Simulation summary

ωB97M-V//ωB97X-D3(BJ) run on the gas-phase dissociative ionization e⁻ + Si(O)H(OH) → Si(O)H⁺ (rearranged) + OH + 2 e⁻ (remark: not checked against measurements) finished: thermochemical threshold energy at 0 K = 11.42 eV
DFT-HSE06 run on peroxy linkage formed by self-trapped holes (charge state +2) in an amorphous oxide of Ga and Zn in the atomic ratio 2:1, on atoms no more than a few Å from an O site at the VB top that originally had 1.81 Å, 1.84 Å and 1.91 Å bonds to Zn (remark: a learned potential made the glass; not checked against measurements, and a related check on crystals missed; a single hole may be bound too weakly; one site in one model) finished: effective correlation energy U = -0.65 eV
RPBE + defect scattering theory run on cubic nickel disilicide (NiSi₂) [Fm-3m], substitutional O (O_Ni) in the off-centre configuration (remark: not checked against measurements; the real crystal may never be dilute in its defects) finished: residual resistivity in the dilute limit = 27.7 μΩ cm per at.%
r2SCAN+rVV10 run on bare W(110), reaction [C4H11OSi]* + Hf(NMe2)4 → NMe2* + [C4H11OSi]Hf(NMe2)3* (Hf(NMe2)4 = tetrakis(dimethylamido)hafnium) at a full inhibitor layer of methoxytrimethylsilane (bound by SiMe3(OMe) → SiC4H11O* + ½ H2; 2.7 per nm²), 1.48 nm² cell (remark: an unconfirmed saddle) finished: reacting Hf-O distance at the transition state = 2.25 Å, reacting Hf-N distance at the transition state = 2.92 Å, reacting N-W distance at the transition state = 3.22 Å
r2SCAN+rVV10 run on hydroxylated m-ZrO₂(-111) surface (4.5 bridging OH/nm²), bis(cyclopentadienyl)dihydridomolybdenum adsorbed, 1.33 nm² supercell (remark: includes a rearrangement of the surface) finished: change in the cell's dipole moment on adsorption (positive if its positive end points outward) = 0.74 e Å, zero-point correction to the adsorption energy = 0.02 eV, harmonic entropy of adsorption (250 °C, 1 bar) = -179 J/(mol K)
HISS run on silicon (Si), Sc at an interstitial site, total magnetization (μB): 1 for q = +2, 2 for q = +1 (remark: the spin is unsure) finished: mass-weighted displacement ΔQ between the charge states (+2/+1) = 0.87 amu^½ Å, largest displacement of an atom between the charge states (+2/+1) = 0.06 Å
r2SCAN + T-matrix and Boltzmann transport run on cubic boron phosphide, S at the P position, defects of charge +1, ignoring scattering from mobile carriers (remark: this method missed its lab check on dopants that give free carriers) finished: lattice thermal conductivity at 300 K (1e17 defects/cm³) = 473 W/(m K), lattice thermal conductivity at 300 K (1e18 defects/cm³) = 473 W/(m K), lattice thermal conductivity at 300 K (1e19 defects/cm³) = 470 W/(m K), lattice thermal conductivity at 300 K (1e20 defects/cm³) = 449 W/(m K), lattice thermal conductivity at 300 K (1e21 defects/cm³) = 335 W/(m K)
harmonic transition-state theory on rev-vdW-DF2 run on reaction Mo((CH3)3CN)2(CH3NCH2)(N(CH3)2)* → Mo((CH3)3CN)2(N(CH3)2)* + CH3NCH2* on Si-terminated tetragonal MoSi2(112) (remark: this method missed its lab check on barriers) finished: log10 of the forward rate constant in s⁻¹ (200 °C) = 9.5, log10 of the forward rate constant in s⁻¹ (300 °C) = 10.1, log10 of the forward rate constant in s⁻¹ (400 °C) = 10.6, log10 of the backward rate constant in s⁻¹ (300 °C, per site at unit coverages) = -0.6
DFT-HSE06 run on carbon substituting for selenium in a free-standing black-phosphorus-like puckered GeSe monolayer (remark: the carrier is lower when delocalised; such values missed their lab check) finished: transition level above valence band (+1/0) = -0.22 eV, transition level below conduction band (+1/0) = 2.13 eV, transition level relative to the vacuum level (+1/0) = -5.34 eV
DFT-r2SCAN run on deformation-type (intrinsic) stacking fault on (111) in a random fcc Ag₀.₅Pd₀.₅ alloy, without solute segregation (remark: this method missed its lab check) finished: fault energy = 56.9 mJ/m²
r2SCAN-D4/SMD//B3LYP-D4 with no outer waters run on aqueous conversion of [HfF(H2O)7]³⁺ (dodecahedral, singlet) to [HfF(H2O)8]³⁺ (tricapped trigonal prismatic, singlet), H₂O(l) used to balance the equation (remark: not checked against measurements) finished: standard Gibbs energy change at 25 °C = 21.9 kJ/mol
rev-vdW-DF2 run on reaction IrCp(CO)2(g) + 12 H2O(g) → Ir(s) + 7 CO2(g) + 29/2 H2(g) (remark: this method missed its lab check, putting depositions too far uphill) finished: electronic reaction energy = 3.55 eV, reaction free energy with each gas at 1 bar (200 °C) = -3.01 eV, reaction free energy with each gas at 1 bar (300 °C) = -3.85 eV, reaction free energy with each gas at 1 bar (400 °C) = -4.74 eV
rev-vdW-DF2 run on the reaction Al(CH3)3Br* + TiBr3* → Al(CH3)2Br* + Ti(CH3)Br3* on Al-terminated Al3Ti(110) (remark: this method puts whole depositions too far uphill; the program warned about an electronic state; an adsorbate has partly split) finished: reaction energy (each species adsorbed separately) = -0.62 eV
rev-vdW-DF2 run on BI₃ on Mo(111) (remark: this method missed its lab check on binding energies) finished: harmonic free energy of adsorption at 10 Pa (200 °C) = -1.26 eV, harmonic free energy of adsorption at 10 Pa (300 °C) = -1.02 eV, harmonic free energy of adsorption at 10 Pa (400 °C) = -0.79 eV
HSE06 (partly with r2SCAN force constants) + T-matrix and Boltzmann transport run on gallium nitride (GaN), Si at the Ga position, defects of charge +1 at 1×10²⁰ cm⁻³, no scattering by free electrons or holes, mean over crystal directions (remark: the same calculation in r2SCAN missed its lab check on dopants that give free carriers; the defect's scattering is probably a little low) finished: reduction of the lattice thermal conductivity at 300 K = 31 %, added thermal resistivity at 300 K = 1.9 m K/kW
optB88-vdW//r2SCAN+rVV10 run on clean cobalt (0001) surface, reaction Mo(MeCp)(CO)2(NO) → C8H6MoNO3* + H* (by C-H scission; Mo(MeCp)(CO)2(NO) = dicarbonyl(methylcyclopentadienyl)(nitrosyl)molybdenum), 0.84 nm² supercell (remark: not checked against measurements; other bonds change too) finished: reaction energy (from the separated reactants to the adsorbed products) = -2.10 eV
transition-state theory on optB88-vdW//r2SCAN+rVV10 run on bare TiN(100) surface, bis(ethylcyclopentadienyl)ruthenium adsorbed on a full inhibitor layer of acetylacetone (enol) (bound by Hacac → C5H7O2* + ½ H2; 3.4 per nm²), lateral cell area 1.78 nm², under 10 Pa of gas (remark: not checked against measurements; its electronic state is in doubt; with estimated vibrations) finished: log10 of the equilibrium fractional coverage by the intact molecule, ignoring reactions (250 °C) = -7.7
LAK + Landauer transport run on fcc Rh Σ3(111)[1-10] symmetric tilt GB (coherent twin) with Si solute, dopant on Rh site, 3.2 dopant atoms/nm² (remark: the same calculation in r2SCAN missed its lab check on pure metals' clean boundaries; may not be converged) finished: specific resistance added to the clean boundary's = 0.237 fΩ m², specific resistance = 0.304 fΩ m², mean electron reflection probability = 40.5 %, Landauer conductance per area = 1.330 ×10¹⁵ S/m²
rev-vdW-DF2 run on surface reaction CHC(ads) → CH(ads) + C(ads) on Mo/N-terminated β-Mo₂N(001) (remark: not checked against measurements) finished: reaction energy (each species adsorbed separately) = -1.18 eV
transition-state theory on ωB97M(2)//PBE0-D3(BJ) run on the gas-phase reaction SiH3(NsBu2) + HF → SiH2F(NsBu2) + H2 (remark: not checked against measurements; the barrier from the reactants' complex may be much higher) finished: log10 of the rate per molecule in s⁻¹ under 100 Pa of the co-reactant (200 °C) = -10.4, log10 of the rate per molecule in s⁻¹ under 100 Pa of the co-reactant (300 °C) = -8.1, log10 of the rate per molecule in s⁻¹ under 100 Pa of the co-reactant (400 °C) = -6.6
r2SCAN+rVV10 run on Hf-substituted wurtzite Al₀.₇₅Sc₀.₂₅N (cation-site fraction 12.5%) with compensating cation vacancies (cation-site fraction 4.17%), fully relaxed, single Al₂₈Sc₁₂Hf₆N₄₈ SQS finished: effective coordination number of N = 3.6, mean bond length of N = 1.957 Å
PBEsol + Boltzmann transport with a constant mean free path run on LuNi₂ Laves phase, cell and coordinates from the r²SCAN meta-GGA (remark: not checked against measurements) finished: transverse orbital magnetoresistance Δρ/ρ (averaged over three axes, with field times mean free path at 100 T nm) = 1.9 %, transverse orbital magnetoresistance Δρ/ρ (averaged over three axes, with field times mean free path at 1000 T nm) = 57 %, longitudinal orbital magnetoresistance Δρ/ρ (averaged over three axes, with field times mean free path at 100 T nm) = 1.0 %, longitudinal orbital magnetoresistance Δρ/ρ (averaged over three axes, with field times mean free path at 1000 T nm) = 21 %
DFT-r2SCAN run on low-density a-InGaZnO₄ (ρ = 5.24 g/cm³), O atom (bonded to 1 Ga and 2 Zn; 3.13 Å from the defect) at interstitial H (charge -1; as H on metal; nearest metals Zn at 1.6 Å, Zn at 1.8 Å, Zn at 3.3 Å, Ga at 3.4 Å and Ga at 3.7 Å) (remark: not checked against measurements; a learned potential made the glass; usually not the lowest form at this charge; without the cell's charged background, about 0.2 eV higher per unit of positive charge; with the core hole its sign may differ) finished: initial-state O 1s binding-energy shift (relative to its element's mean in the defect-free film) = -0.58 eV, initial-state O 1s binding-energy shift (relative to the same atom without the defect) = -0.21 eV
DFT-HSE06 run on fluorite ceria, H at an interstitial site finished: distance from the H atom to its nearest neighbour, O (charge +1) = 0.97 Å, distance from the H atom to its nearest neighbour, O (charge 0) = 0.97 Å
DFT-r2SCAN run on indium gallium oxide (amorphous, 2 In per 1 Ga), 9 non-hydroxyl O atoms (those within 4 Å of the defect) at interstitial H (charge -1; as a hydroxyl; nearest metals Ga at 2.4 Å, In at 2.7 Å, In at 2.8 Å, In at 2.8 Å and In at 3.2 Å) (remark: not checked against measurements; a learned potential made the glass; it may ionize in a larger cell; metals trap two of the electrons, and in HSE06 such forms are almost never as stable as charge +1; without the cell's charged background, about 0.2 eV higher per unit of positive charge) finished: mean initial-state O 1s binding-energy shift (relative to the same atoms without the defect) = 0.08 eV
ωB97M-V/SMD//B3LYP-D4 run on H₃O⁺-mediated hydrolytic rupture of the Hf–N bond of the oxidized hafnium nitride surface model Hf(OH)₃-NH₂ in aqueous acid, microsolvated by 3 additional H2O, c(etchant) = 1 mol/L, bond hydrolysis (remark: this method missed its lab check; includes the metal's uptake of water; the metal may hold too few waters) finished: electronic energy of the reactant complex relative to the separated reactants = -213.1 kJ/mol, electronic energy of the transition state relative to the separated reactants (Hf-N breaks) = -153.5 kJ/mol, electronic energy of the product complex relative to the separated reactants = -199.1 kJ/mol
r2SCAN-D4//ωB97X-D3(BJ) run on gas-phase negative ion formation via e⁻ + FeOBr₂ → FeBr₂⁻ + O (remark: not checked against measurements) finished: thermochemical threshold energy at 0 K = 1.16 eV
transition-state theory on r2SCAN+rVV10 run on a-SiCN:H (39 at.% H, Si₃₆N₂₂C₂₈H₅₄), reaction Si-CH3 + H2O → Si-OH + CH4 of one molecule with one Si-CH3 bond, single site chosen for a low-energy transition state: bond length 1.87 Å, Si under attack with 2 N and 2 C neighbors, departing C with 3 H and 1 Si neighbors and angles to the bond of 109°, 110° and 114° (remark: not checked against measurements; the glass is a bond-switching model; no tunnelling or back reaction) finished: log10 of the prefactor in s⁻¹ (including the zero-point term, 900 °C) = 12.4
RPBE//r2SCAN+rVV10 run on hydroxylated monoclinic HfO₂ (001) surface with 7.6 bridging OH/nm², after uptake of 3.8 HF/nm², removal of one surface atom as H2O(g), 1.05 nm² surface cell (remark: not checked against measurements; an upper bound) finished: removal energy (at the easiest site found, with any ligands taken from the surface) = 0.59 eV
HSE06 on r2SCAN geometries run on gallium zinc oxide (amorphous, 1 Ga per 5 Zn), Zn atom (neighbours O at 1.88, 1.91 and 1.96 Å; nearest metal Zn at 2.99 Å; 2.03 Å from the defect) at an O vacancy (charge +1; the missing O was bonded to 1 Ga and 2 Zn; nearest metals Ga at 1.7 Å, Zn at 1.9 Å, Zn at 2.0 Å, Ga at 3.1 Å and Zn at 3.2 Å) (remark: a learned potential made the glass; this form is never the stable one in HSE06) finished: net s spin on the atom (in its PAW sphere) = 0.004 electrons, net p spin on the atom (in its PAW sphere) = 0.016 electrons, net d spin on the atom (in its PAW sphere) = 0.012 electrons
r2SCAN+rVV10 run on Cd-doped tetragonal (P42/nmc) ZrO₂ with Cd on 6.25% of cation sites and compensating vacancies on 3.12% of O sites, fully relaxed, single Zr₃₀Cd₂O₆₂ SQS finished: mean Bader charge of Cd = 1.36 e, mean Bader charge of Zr = 2.69 e, mean Bader charge of O = -1.35 e
DFT-r2SCAN run on zinc-blende boron arsenide, H–H defect pair (Hᵢ–Hᵢ), charge 0, C3v symmetry, local vibrational mode: the 4th highest of 6, 2-fold degenerate (remark: the cell may be too small; may lie within the host's longitudinal optical band) finished: share of the mode's kinetic energy (on the defect's H nearest to As) = 0.26, share of the mode's kinetic energy (on a B 1.18 Å from the defect's H) = 0.25, share of the mode's kinetic energy (on a nearby B, the highest in share of 3 such) = 0.10, share of the mode's kinetic energy (on a nearby B, the 2nd highest in share of 3 such) = 0.10, share of the mode's kinetic energy (on a nearby B, the 3rd highest in share of 3 such) = 0.10